First-principles data

compound	space group	method	result
Nb2ZnAl3	R-3m	HSE06	lowest optical phonon at the zone centre (negative if imaginary) 117.3 cm⁻¹
MgSnBr6	P312	PET-MAD-S 1.6 (machine-learned potential)	shear modulus (Hill average) 18.48 GPa; Young's modulus (Hill average) 46.54 GPa; elastic constant C11 55.49 GPa; elastic constant C12 20.72 GPa; elastic constant C13 19.39 GPa; elastic constant C33 60.13 GPa